First-principles data

Si0.5Ge0.5(100)-(2×1), with one H on each dimer atom, band of the C-H stretch of CH2 bonded to C and N (mixed with the symmetric C-H stretch of CH3 bonded to N; the lower in wavenumber of 2 such; 3 modes per cell) at the reacting site after the step Si-H* + Hf(NEtMe)4 → Si-Hf(NEtMe)3* + HNEtMe, 1.2 nm² cell | r²SCAN+rVV10 (remark: one random arrangement of the alloy; the product may have lower forms) | intensity-weighted ⟨ν̃_harm⟩: 2946 cm-1 | ν_anh (Morse estimate): 2813 cm-1 | ω_harm (D in place of H): 2138 cm-1
hydroxylated (101) face of α-cristobalite SiO2 with 4.9 OH nm⁻² present as single silanols, band of the C-C stretch of CH bonded to two C and Hf (mixed with the rock of CH3 bonded to N; the lower in wavenumber of 2 such; one mode per cell) at the reacting site before the step O-Hf(C5H5)(NMe2)2* → O-HfH(C5H5)(NMe2)* + MeN=CH2 (earlier: HfCp(NMe2)3 binds at O-H and loses NMe2 as HNMe2), 1.6 nm² surface cell | rev-vdW-DF2 (remark: such values missed their lab check in r2SCAN+rVV10) | harmonic wavenumber: 1124 cm-1
pristine Mo(110), band of the O-C stretch of CH2 bonded to two Mo and O (one mode per cell) at the reacting site after the step OMe* → H2C=O* + H* (earlier: OMe is adsorbed alone), 1.1 nm² surface cell | DFT-PBEsol (remark: such values missed their lab check in r2SCAN+rVV10; the product may have lower forms) | harmonic wavenumber: 883 cm-1
β-Si3N4(0001) covered with NH2 (6.0 nm⁻²) and NH (6.0 nm⁻²), gain peak (mostly the C-H stretch of CH bonded to two C and Ru) in the infrared difference spectrum (after less before, reacting groups only, field normal to the surface, 20 cm-1 line width) of the step Ru(chd)(CO)3 → Ru(chd)(CO)2* + CO (chd = 1,3-cyclohexadiene), 1.5 nm² surface cell | r²SCAN+rVV10 (remark: such values missed their lab check in r2SCAN+rVV10; the product may have lower forms) | harmonic wavenumber: 3170 cm-1
hydroxylated α-Al2O3(0001), with 15.3 bridging OH per nm², band of the O-H stretch of OH bonded to two Al (the higher in wavenumber of 2 such; 3 modes per cell) at the reacting site before the step Ru(dmbd)(CO)3 → Ru(dmbd)(CO)2* + CO (dmbd = 2,3-dimethylbutadiene), 1.4 nm² cell | r²SCAN+rVV10 (remark: such values missed their lab check in r2SCAN+rVV10) | intensity-weighted ⟨ν̃_harm⟩: 3865 cm-1 | ν_anh (Morse estimate): 3678 cm-1 | ω_harm (D in place of H): 2813 cm-1
ruthenium(0001) carrying a quarter monolayer of oxygen in hcp hollows, (2×2), band of the Ru-O stretch of O bonded to Mo and Ru (one mode per cell) at the reacting site after the step MoO2Cl2 → MoO2Cl* + Cl*, 1.0 nm² surface cell | r²SCAN+rVV10 (remark: such values missed their lab check in r2SCAN+rVV10; the product may have lower forms) | harmonic wavenumber: 360 cm-1
amorphous InGaZnO4 with 6.9 OH per nm², band of the Ga-O stretch of O bonded to Ga and Si (mixed with the Si-O stretch of O bonded to Ga and Si; one mode per cell) at the reacting site before the step O-SiH3* + H2O → O-SiH2(OH)* + H2 (earlier: SiH3(NiPr2) binds at O-H and loses NiPr2 as HNiPr2), 1.2 nm² cell | r²SCAN+rVV10 (remark: such values missed their lab check in r2SCAN+rVV10; one small patch, and a learned potential made the glass) | harmonic wavenumber: 519 cm-1 | ω_harm (D in place of H): 477 cm-1
OH-terminated amorphous HfO2 (6.7 OH nm⁻²), band of the bend of OH bonded to two Hf (mixed with the antisymmetric Hf-O stretch of O bonded to two Hf; the 2nd highest in wavenumber of 4 such; 2 modes per cell) at the reacting site after the step O-H* + HfCl4 → O-HfCl3* + HCl, 1.2 nm² surface cell | DFT-PBEsol (remark: such values missed their lab check in r2SCAN+rVV10; one small patch, and a learned potential made the glass; the product may have lower forms) | intensity-weighted ⟨ν̃_harm⟩: 803 cm-1
wurtzite zinc oxide, S–Na defect pair (SO–NaZn), charge +1, C1 symmetry, further mode above the host's phonon bands: the 2nd highest of 3, largest on an O with 3 Zn and 1 Na as neighbours | DFT (r2SCAN) | harmonic wavenumber: 611 cm-1
Si(100)-(2×1) with coadsorbed OH and H (one pair per dimer, all OH along one edge of the dimer row), band of the Si-O stretch of OH bonded to Si (mixed with the motion of the slab's own bonds; 4 modes per cell), 1.2 nm² surface cell | DFT-PBEsol | intensity-weighted ⟨ν̃_harm⟩: 808 cm-1
ordered Hf0.5Zr0.5O2 (Pc, monoclinic), Y–N defect pair (YZr–NO), polar orthorhombic phase, Hf and Zr in alternate (001) planes, charge +3, at a 3-fold site of O, C1 symmetry, local vibrational mode: the 2nd highest of 2, mainly a stretch of O-N | DFT (r2SCAN) (remark: its lab check passed, but had no case like this) | harmonic wavenumber: 978 cm-1 | harmonic vibrational frequency with the defect's ¹⁴N replaced by ¹⁵N: 958 cm-1 | harmonic LVM frequency with one ¹⁶O located 1.36 Å from the defect N replaced by ¹⁸O: 962 cm-1
cubic yttrium oxide, N at the O position (NO), charge +4, C1 symmetry, local vibrational mode: the highest of 3 | PBEsol at r²SCAN's lattice (remark: its lab check passed, but had no case like this) | harmonic wavenumber: 1063 cm-1
pristine Ag(111), gain peak (mostly the umbrella of CH3 bonded to Si) in the infrared difference spectrum (after less before, reacting groups only, field normal to the surface, 20 cm-1 line width) of the step SiMe3(NMe2) → SiMe3* + NMe2*, 1.2 nm² surface cell | r²SCAN+rVV10 (remark: such values missed their lab check in r2SCAN+rVV10; the product may have lower forms) | harmonic wavenumber: 1258 cm-1
AlN(10-10) passivated with one NH2 group on every outermost Al and one H atom on every outermost N, band of the Al-N stretch of NH2 bonded to Al and Hf (mixed with the antisymmetric Al-N stretch of NH bonded to three Al; one mode per cell) at the reacting site after the step N-H* + HfCl4 → N-HfCl3* + HCl, 0.9 nm² surface cell | HSE06-D3(BJ) (remark: the product may have lower forms) | harmonic wavenumber: 630 cm-1
α-tin monoxide (P4/nmm, tetragonal), H–H defect pair (H_i–H_i), charge +2, C1 symmetry, local vibrational mode: the highest of 6, mainly a stretch of O-H | HSE06 at r²SCAN's lattice (remark: the structure may be metastable in r2SCAN) | harmonic wavenumber: 3491 cm-1
C (carbon) (Fd-3m, cubic), O–Al defect pair (OC–AlC), charge -2, C1 symmetry, local vibrational mode: the only one, mainly a stretch of C-O | HSE06 at r²SCAN's lattice | harmonic wavenumber: 1575 cm-1
ZB gallium arsenide, Li–Si defect pair (Li_i–Si_As), charge 0, C3v symmetry, local vibrational mode: the 2nd highest of 4, shared by the defect's Si and Li, 2-fold degenerate | PBEsol at r²SCAN's lattice | harmonic wavenumber for a supercell of 64 lattice sites with single-k-point sampling: 366 cm-1
hexagonal germanium dioxide, H–Hf defect pair (H_i–Hf_Ge), charge +1, C1 symmetry, local vibrational mode: the 2nd highest of 3, a bend or wag of H across its bond to O | DFT (r2SCAN) | harmonic wavenumber: 1256 cm-1 | harmonic LVM frequency with one ¹⁶O located 1.01 Å from the defect H replaced by ¹⁸O: 1251 cm-1
hexagonal lanthanum oxide, N at the O position (NO), charge +4, at a 4-fold site of O, C1 but nearly Cs symmetry, local vibrational mode: the 3rd highest of 3, mostly of atoms other than the defect's N | RPBE at r²SCAN's lattice (remark: its lab check passed, but had no case like this) | harmonic wavenumber: 629 cm-1
bare monoclinic ZrO2(-111), band of the skeletal bend at N bonded to two C and two Zr (mixed with the rock of CH3 bonded to N; the higher in wavenumber of 2 such; one mode per cell) at the reacting site after the step SiMe3(NMe2) → SiMe3* + NMe2*, 1.3 nm² cell | rev-vdW-DF2 (remark: such values missed their lab check in r2SCAN+rVV10; the product may have lower forms) | harmonic wavenumber: 522 cm-1
4H-silicon carbide (P63mc, hexagonal), N–P defect pair (N_i–P_Si), 4H polytype, charge +1, C1 symmetry, local vibrational mode: the 3rd highest of 4 | HSE06 at r²SCAN's lattice (remark: may lie within the host's longitudinal optical band) | harmonic wavenumber: 1011 cm-1